DFT results

GdYPd6In (space group P3m1, trigonal) by r2SCAN -> ΔE_mix vs. P-3m1 Gd2Pd6In and P-3m1 Y2Pd6In 0.013 meV/atom, polycrystalline Poisson's ratio ν (Hill average) 0.413, isotropic aggregate V_P 3.910 km s⁻¹, transverse wave speed c_T in a polycrystalline solid 1.507 km s⁻¹, elastic Debye temperature θ_D 191.1 K